First-principles data

PBEsol on rescaled r2SCAN geometries (VASP) gives substitutional S on the C site at the (4,4) quadruple Shockley stacking fault on the (0001) plane in silicon carbide [P6₃mc, no. 186] (4H host, Zhdanov sequence running toward the Si-terminated surface, 0 charge state, energy zero at its bulk hexagonal site) (remark: not checked against measurements; the charge may not stay on the guest; a lower structure may be missing) a site energy at 0.9 Å from the fault center toward the cation face (hexagonal stacking) of -0.678 eV, a segregation energy E_seg (negative if favorable) in locally cubic stacking, 1.6 Å from the fault center on the anion-face side of -0.659 eV and a site energy ΔE in a cubic stacking environment, 3.5 Å from the centre of the planar defect towards the cation-terminated face of -0.906 eV.

PBEsol on rescaled r2SCAN geometries (VASP) predicts that interstitial Li at the intrinsic stacking fault on (111) in AlSb [F-43m] (charge +1, relative to its lowest site in the bulk on the polar fault's lower-energy side) (remark: not checked against measurements; uncertain by about 0.005 eV from the potential step across the fault) has a site energy at 1.7 Å from the fault center toward the cation face, next to 3 Al and 3 Sb of -0.048 eV.

r2SCAN (VASP) gives Sb substituting for Al at an intrinsic stacking fault (ISF) on (111) in aluminum nitride [F4̄3m, no. 216] (q = 0, with respect to the same defect in the bulk) (remark: not checked against measurements) a site energy at 0.3 Å from the fault center toward the cation face (hexagonal stacking) of 0.442 eV, an E_site (hexagonal stacking, 2.2 Å from the fault midplane toward the anion face) of 0.158 eV, a site energy ΔE in a cubic stacking environment, 2.8 Å from the centre of the planar defect towards the cation-terminated face of 0.153 eV, a segregation energy E_seg (negative if favorable) in locally cubic stacking, 4.7 Å from the fault center on the anion-face side of 0.018 eV and a segregation energy E_seg (negative if favorable) in locally cubic stacking, 12.3 Å from the fault center on the anion-face side of -0.002 eV.

RPBE on rescaled PBEsol geometries gives a foreign Fe atom on the (111) crystal face of platinum [Fm3̄m, no. 225] (unreconstructed vicinal (332) surface, close-packed B-type steps (triangular microfacet), terrace width 12.8 Å, one Fe per 8.3 Å of step length, relative to Fe substituting for a surface Pt atom at the terrace center) (remark: not checked against measurements) a substitutional site energy at a step-edge Pt position of 0.00 eV, a relative energy of the solute on a first-layer Pt lattice site at the base of the step of -0.11 eV, a site energy as a step-attached adatom (extra Pt atom referenced to the bulk) of 0.38 eV and a site energy as a terrace adatom (extra Pt atom referenced to the bulk) of 0.97 eV.

DFT-PBEsol predicts that a foreign Ge atom on the (111) crystal face of copper [Fm3̄m, no. 225] (unreconstructed vicinal (332) surface, close-packed B-type steps (triangular microfacet), terrace width 11.7 Å, one Ge per 7.6 Å of step length, relative to Ge substituting for a surface Cu atom at the terrace center) (remark: not checked against measurements; sensitive to the k-mesh) has a substitutional site energy at a step-edge Cu position of -0.18 eV, a relative energy of the solute on a first-layer Cu lattice site at the base of the step of 0.45 eV, a site energy as a step-attached adatom (extra Cu atom referenced to the bulk) of 0.21 eV and a site energy as a terrace adatom (extra Cu atom referenced to the bulk) of 1.00 eV.

HSE06 on r2SCAN geometries (VASP) gives interstitial Li at the coherent twin boundary on (111) in BAs [F-43m] (a rotation twin, charge +1, relative to its lowest site in the bulk on the polar fault's lower-energy side) (remark: not checked against measurements; uncertain by about 0.005 eV from the potential step across the fault) a site energy at 2.4 Å from the fault center toward the cation face, next to 4 B of 0.019 eV and a relative energy of the site coordinated by 4 B, 3.1 Å from the fault centre towards the anion-terminated face of -0.002 eV.

RPBE on rescaled r2SCAN geometries (VASP) predicts that Mg substituting for Ag at the (111) coherent twin boundary in silver [Fm3̄m, no. 225] (referenced to the corresponding site in the bulk crystal) (remark: not checked against measurements) has a segregation energy in a hexagonally stacked layer 0.0 Å from the fault centre of -0.009 eV and an E_seg (cubic stacking, 2.4 Å from the fault midplane) of -0.002 eV.

RPBE on rescaled PBEsol geometries gives a foreign Co atom on the (111) crystal face of rhodium [Fm3̄m, no. 225] (unreconstructed vicinal (332) surface, close-packed B-type steps (triangular microfacet), terrace width 12.3 Å, one Co per 8.0 Å of step length, relative to Co substituting for a surface Rh atom at the terrace center) (remark: not checked against measurements) a substitutional site energy at a step-edge Rh position of -0.10 eV, a relative energy of the solute on a first-layer Rh lattice site at the base of the step of 0.03 eV, a site energy as a step-attached adatom (extra Rh atom referenced to the bulk) of 0.31 eV and a site energy as a terrace adatom (extra Rh atom referenced to the bulk) of 0.91 eV.